First-principles data

At the r2SCAN + T-matrix and Boltzmann transport level, a vacancy on O's site in ZnInGaO4 (space group R3m) (ordered model, (3 Ga + 1 Zn)-coordinated O site, charge +2, no free-carrier scattering, averaged over directions) (remark: this method missed its lab check on dopants that give free carriers; the defect's scattering is probably a little low; the change in the bonds probably reaches beyond the atoms calculated; the real, disordered material conducts heat much less well; a lower structure may have been missed; this charge state may not be the stable one) shows a phonon thermal conductivity at 300 K and a defect density of 1 × 10¹⁷ cm⁻³ of 24.8 W/(m K), a κL at 300 K with 1 × 10¹⁸ defects/cm³ of 24.7 W/(m K), a κ_lat(300 K) at a defect concentration of 1×10¹⁹ cm⁻³ of 24.0 W/(m K), a lattice thermal conductivity at 300 K for a defect concentration of 1 × 10²⁰ cm⁻³ of 19.7 W/(m K) and a 300 K lattice thermal conductivity at a defect density of 1E21 cm-3 of 10.8 W/(m K).